First-principles data

HSE run on O vacancy with added H near the interface of monoclinic HfO2(001) on amorphous SiO2, d = 0.2 Å from interface 1 into m-HfO2 (remark: one site in one model; a metastable level; the passivant doesn't stay bonded at the defect; the defect moves or rebonds away from this site; includes a wider rearrangement of the stack; its depth differs with its charge; this method missed its lab check) finished: (+2/+1) charge transition level above the VBM of monoclinic HfO2 = 2.42 eV